First-principles data

DFT (LDA) gives FeSi2 (Fmmm) a DOS within ~0.4 eV of EF of 0.428 states/eV per atom and a largest local magnetic moment (spin contribution) of 1.117 Bohr magnetons.

DFT-r2SCAN gives Ta3Sn (Cmmm) a DOS within ~0.4 eV of EF of 0.662 states/eV per atom.

DFT-PBEsol predicts that Rh3Si2 (C2/m) has a DOS within ~0.4 eV of EF of 0.249 states/eV per atom and a highest Γ-point phonon frequency of the simulation cell of 435.1 1/cm.

HISS+SOC predicts that Sn3HgPb2S6 (P-31m) has a DOS within ~0.4 eV of EF of 0.101 states/eV per atom.

WC gives Nb10FeCo (I4/mmm) a DOS within ~0.4 eV of EF of 1.099 states/eV per atom, a degree of spin polarisation around EF of 5.04 % and a largest local magnetic moment (spin contribution) of 1.111 Bohr magnetons.

DFT-r2SCAN gives Mo5WH6 (P-62m) a DOS within ~0.4 eV of EF of 0.436 states/eV per atom, a highest Γ-point phonon frequency of the simulation cell of 1091 1/cm and a ΔE_mix vs. P63/mmc WH and P63/mmc MoH of -0.900 meV/atom.

DFT-r2SCAN predicts that LaCoPt2Al2 (Cccm) (remark: doubtful) has a DOS within ~0.4 eV of EF of 0.436 states/eV per atom.

SCAN gives InB5P4As2 (P3m1) a DOS within ~0.4 eV of EF of 0.139 states/eV per atom.

rev-vdW-DF2 gives HfZrTi2Ta4Ge4 (Amm2) (at 16 GPa) a DOS within ~0.4 eV of EF of 0.516 states/eV per atom.

optB86b-vdW+U gives half-Heusler DyPtSb a DOS within ~0.4 eV of EF of 1.445 states/eV per atom, a degree of spin polarisation around EF of -93.08 % and a largest local magnetic moment (spin contribution) of 4.868 Bohr magnetons.

AM05 gives CsCl-type AlRu a DOS within ~0.4 eV of EF of 0.765 states/eV per atom.

LDA (VWN) predicts that ScCuAu3Sn (R3m) has a DOS within ~0.4 eV of EF of 0.592 states/eV per atom.

HISS predicts that Zr6Ti4CuAg (I4/mmm) has a DOS within ~0.4 eV of EF of 0.753 states/eV per atom and a highest Γ-point phonon frequency of the simulation cell of 242.3 1/cm.

SG4 predicts that WNbZrSnS8 (P-1) has a DOS within ~0.4 eV of EF of 0.359 states/eV per atom.

DFT (LDA) predicts that AgNi5 (Cmmm) has a DOS within ~0.4 eV of EF of 1.605 states/eV per atom, a degree of spin polarisation around EF of -54.46 % and a largest local magnetic moment (spin contribution) of 0.536 Bohr magnetons.

DFT-HSE06 gives TiZn (Cmmm) a DOS within ~0.4 eV of EF of 0.379 states/eV per atom.

DFT-r2SCAN predicts that IrPtRu2Ni4Si4 (I4mm) (remark: doubtful: the cells may be in different spin or electronic states, so their differences needn't come from the stated change) has a DOS within ~0.4 eV of EF of 0.624 states/eV per atom and a highest Γ-point phonon frequency of the simulation cell of 435.5 1/cm.

r2SCAN+rVV10 predicts that Ba6SrCa2Zn3 (Cmm2) has a DOS within ~0.4 eV of EF of 1.109 states/eV per atom.

DFT-PBEsol predicts that ordered La3Zn0.5Cd1.5 (Amm2) has a DOS within ~0.4 eV of EF of 1.052 states/eV per atom, a Voigt–Reuss–Hill shear modulus of 19.25 GPa, a Young's modulus (Voigt–Reuss–Hill average) of 49.18 GPa, a highest Γ-point phonon frequency of the simulation cell of 128.3 1/cm, a ΔE_mix vs. I4/mmm La3Zn2 and I4/mmm La3Cd2 of 8.345 meV/atom and a ν_VRH of 0.277.

r2SCAN+SOC gives Rh3ZnGa2 (P4/mmm) a DOS within ~0.4 eV of EF of 0.222 states/eV per atom.

DFT-r2SCAN gives ordered Sr0.5Ca0.5RuSi0.25Ge0.75 (I4mm) a DOS within ~0.4 eV of EF of 0.389 states/eV per atom, a highest Γ-point phonon frequency of the simulation cell of 367.9 1/cm and a ΔE_mix vs. P4mm SrCaRu2Ge2 and P4mm SrCaRu2Si2 of -4.131 meV/atom.

DFT-r2SCAN gives Ag2Pd2AuSn (P1) a DOS within ~0.4 eV of EF of 0.314 states/eV per atom, a highest Γ-point phonon frequency of the simulation cell of 171.2 1/cm and a ΔE_mix vs. C2 Ag4AuSn and C2 Pd4AuSn of -32.44 meV/atom.

WC predicts that MgAg2Se4 (I41/a) (remark: doubtful: the average over energy may be far from the value at the Fermi level itself, and can even change the other way) has a DOS within ~0.4 eV of EF of 0.330 states/eV per atom.

DFT-HSE06 gives NiPdSi4 (P4/mmm) (remark: doubtful) a DOS within ~0.4 eV of EF of 0.228 states/eV per atom.

r2SCAN-L predicts that BaFe2PAs (Fmm2) has a DOS within ~0.4 eV of EF of 0.724 states/eV per atom.

r2SCAN+SOC predicts that B2 RhIn has a DOS within ~0.4 eV of EF of 0.490 states/eV per atom.

optB88-vdW gives Cr3ReFe2Al2 (Fmmm) a DOS within ~0.4 eV of EF of 0.960 states/eV per atom.

DFT-PBEsol predicts that Os3RuSe8 (R-3) has a DOS within ~0.4 eV of EF of 0.444 states/eV per atom, a Voigt–Reuss–Hill shear modulus of 111.8 GPa, a Young's modulus (Voigt–Reuss–Hill average) of 276.8 GPa, a highest Γ-point phonon frequency of the simulation cell of 274.6 1/cm, a ΔE_mix vs. Pa-3 RuSe2 and Pa-3 OsSe2 of -0.843 meV/atom and a ν_VRH of 0.238.

PBEsol+SOC predicts that Y3Co2Pd (P4/mmm) has a DOS within ~0.4 eV of EF of 0.651 states/eV per atom, a largest local magnetic moment (spin contribution) of 0.880 Bohr magnetons and a largest orbital moment magnitude on any atom of 0.057 Bohr magnetons.

DFT-HSE06 predicts that Ca2Au2AsP (Cm) has a DOS within ~0.4 eV of EF of 0.167 states/eV per atom and a ΔE_mix vs. P-6m2 CaAuAs and P-6m2 CaAuP of 0.053 meV/atom.

DFT-HSE06 predicts that Pt2Si (I4/mmm) has a DOS within ~0.4 eV of EF of 0.205 states/eV per atom.

DFT (LDA) gives ordered HgSn0.25Ge0.75S (P3m1) a DOS within ~0.4 eV of EF of 0.154 states/eV per atom.